[HSE06] alpha-silver gallate in R-3m, +0.75% biaxial strain in the (0001) plane: out-of-plane strain ε_⊥ for the (0001) orientation = -0.253 %
[PBEsol] rhombohedral CsInI3 in R-3, +1.5% biaxial strain in the (0001) plane: out-of-plane strain ε_⊥ for the (0001) orientation = -1.639 %
[r²SCAN] hexagonal Ta4AuC2As in P-6m2, +0.8% biaxial strain in the (0001) plane: out-of-plane strain ε_⊥ for the (0001) orientation = -0.650 %
[r²SCAN] D019 V3Sn in P63/mmc, -1% biaxial strain in the (0001) plane: out-of-plane strain ε_⊥ for the (0001) orientation = 0.721 %